DFT results

One triplet O2 molecule in low-density amorphous form of SiO2 (at the bottleneck of one simulation cell, in a ring of 8 Si and 8 O, centered 2.37 Å from the nearest atom of the unperturbed glass, shortest O–O contact 2.59 Å) was studied in r2SCAN+rVV10 (remark: the glass is a bond-switching model; the search can miss sites where the gas takes an electron or reacts), where its jump length across the barrier equals 4.5 angstrom, its largest net host-atom displacement for the hop across the barrier equals 0.2 angstrom, its ETS − E(shallower site) for that single hop at coarser settings equals 0.23 eV and its migration energy Em for that individual jump from its deeper side, computed with coarser settings equals 0.52 eV. B at the Σ9 (221)[1-10] symmetric tilt grain boundary in fcc Cu (most stable site, one solute atom per 0.77 nm²) was studied in r2SCAN, where its distance between the boron solute and its closest copper neighbor equals 2.01 angstrom, its B solute charge from Bader analysis equals -0.33 e and its Voronoi polyhedral volume of the B solute atom equals 8.4 Å3.